First-principles data

crystal; symmetry; system; functional; remark; result
Zr2Fe8Si3Ge; Amm2; -; rVV10; -; net magnetization 0.45 Bohr magnetons per atom
intermetallic Au8Ga3Sn2; C2/m, #12; (100) surface, 6.7 Å slab; HSE06; doubtful: it includes the strain energy of another functional's geometry; γ_surf 0.66 J m⁻²
Al2Cu2Pd2TiZr; P-4m2, #115; -; HSE06; -; density of states within about 0.4 eV of the Fermi energy 0.334 states/eV per atom
intermetallic Zr3Au2Al; I4_1/amd, #141; neutral Al_Au defect, 48-atom supercell, referenced to the pure elements; PET-OMAD-S (machine-learned potential); -; E_f -0.04 eV
cesium iron oxide (Cs4FeO3); P-1, #2; neutral O_i defect, 32 atoms/cell; r²SCAN; -; largest displacement magnitude among host-lattice atoms 0.463 angstrom
Ca2H3F; Pmc2_1, #26; -; DD-RSH-CAM; -; computed band gap E_g 5.97 eV
Fe4Co; Fmmm; (001) surface, 9.9 Å film; GGA-PBEsol; -; electron work function 5.03 eV
Zn2Hg2SeTe3; P3m1, #156; (11-20) surface, 8.7 Å slab; EV93; -; IP 5.00 eV
scandium indium aluminum nitride (Sc3In2Al3N8); P3m1, #156; Lu_Sc defect (site 2 of 3), 8.33% Lu substitution; r²SCAN; -; "computed largest spacing between adjacent energy levels near the Fermi level 1.738 eV; computed HOMO-LUMO gap 1.738 eV"
InSn3; P-6m2; (11-20) surface, 6.6 Å film; GGA-PBEsol; -; electron work function 4.14 eV
intermetallic CaPd4Sn2; I4/mcm, #140; -; PET-OMat-S (machine-learned potential); -; formation energy per atom -0.66 eV/atom
CaMg6Cu6; C2/m; -; HSE06; -; density of states within about 0.4 eV of the Fermi energy 0.342 states/eV per atom
intermetallic TiNi8; I4/mmm, #139; (100) surface, 14.9 Å slab; SevenNet-0 (machine-learned potential); -; γ_surf 2.15 J m⁻²
HfNAt; -; sheet; SOGGA; -; electron affinity (EA) 3.92 eV
yttrium bismuth sulfide (Y5Bi4S); I4/m, #87; (001) surface, 12.3 Å slab; r²SCAN; -; "average nearest-neighbor distance 2.972 angstrom; vertical distance between the film's topmost and bottommost nuclei 9.816 angstrom; shortest interatomic distance 2.788 angstrom"
YSc3Al2N6; P-3m1; neutral Y vacancy, 48-atom cell, from the pure elements; r²SCAN; -; E_f 7.64 eV